When a neutral Al-on-As antisite defect (site 6 of 6) in GaAl2As3 (Pm, no. 6) (24 atoms per supercell) is calculated with r²SCAN (remark: doubtful), the net magnetic moment of the simulation cell (spin only) is 0.144 μB and the maximum site-projected spin moment is 0.013 μB.
When the Mg3PtAu2 (110) surface (P4/mmm, no. 123) (6.7 Å thick film) is calculated with GGA-PBEsol, the surface energy γ is 1.08 J/m².